- Ba4P2O [Cmce, no. 64]: r2SCAN+rVV10 total magnetic moment per atom 0.00 Bohr magnetons per atom
- PdCd7Cu16O32 [I-4, no. 82]: r2SCANh E_f -0.76 eV per atom
- Sc5O2(01-18) surface [R-3m, no. 166]: r2SCAN (remark: on (01−18), next to Sc) r²SCAN barrier height Eb for dissociative chemisorption of gaseous CH4 0.264 eV, Ea(CH4* dissociation, r2SCAN) 0.63 eV, r²SCAN transition state energy for dissociative chemisorption of CH4 0.26 eV, CH4 dissociated-state energy with the fragments next to each other (r2SCAN meta-GGA) -1.35 eV
- K2Co3V2O8(OH)2 [C2/m]: r2SCAN+U modulus of elasticity in shear 32 GPa, modulus of elasticity in tension 83 GPa
- NaSrAs [P-62m]: HSE06 computed bandgap energy 1.55 eV
- AuRhNb6 [Pm-3, no. 200]: PBEsol total magnetic moment per atom 0.00 Bohr magnetons per atom
- BiYO4 [P2/c, no. 13]: HSE06 computed direct band gap 2.22 eV, computed band gap including spin-orbit coupling 2.20 eV
- Mo3Nb8MnO32 [P1, no. 1]: r2SCAN mass per unit volume 4.33 g/cm^3, signed distance to the hull of all other phases (positive above) 71 meV atom⁻¹, cohesive energy 6.17 eV per atom
- Al2Fe3La [Cmmm, no. 65]: r2SCAN modulus of elasticity in shear 56 GPa, modulus of elasticity in tension 139 GPa
- Nb4TaB6 [Amm2, no. 38]: r2SCAN total magnetic moment per atom 0.00 Bohr magnetons per atom
- CaSb2F12 [P-1, no. 2]: HSE06+D3 computed bandgap energy 7.63 eV
- Ta3Ca2RbO10 [P4/mmm, no. 123]: r2SCAN E_f -3.14 eV per atom
- TaTiC2(10-14) surface [R-3m, no. 166]: r2SCAN (remark: on (10−14), O next to Ta, H to C and Ta) Ea(H2O* dissociation, r2SCAN) 0.50 eV, r²SCAN transition state energy for dissociative chemisorption of H2O -0.095 eV
- InRbTe [Pnma, no. 62]: rev-vdW-DF2 mass per unit volume 4.60 g/cm^3, signed distance to the hull of all other phases (positive above) 66 meV atom⁻¹
- ZnNb3N [Cmcm, no. 63]: r2SCAN total magnetic moment per atom 0.00 Bohr magnetons per atom
- Ga9Cu2Y3 [Immm, no. 71]: r2SCAN cell volume per atom 17.8 Å³ per atom